LuAl(HF2)3F3 in R3, rhombohedral; r2SCAN; V/N 11.8 Å³ per atom
Sr2CaTl in I-4; r²SCAN+rVV10; V/N 40.3 Å³ per atom